With B2GP-PLYP-D3(BJ)//ωB97X-D3(BJ), we obtain for gaseous Mn(EtCp)(OH) (name: (ethylcyclopentadienyl)(hydroxo)manganese) (remark: not checked against measurements) a VIE of 7.90 eV, an adiabatic electron affinity (EA_a) of 0.22 eV and a negative-ion vertical detachment energy of 0.48 eV.
Calculations on gaseous P(NHMe)3 (name: tris(methylamino)phosphine) with PBE0-D3(BJ)//ωB97X-D3(BJ) (remark: not checked against measurements) yield a VIE of 7.70 eV and an adiabatic ionization energy of 6.88 eV.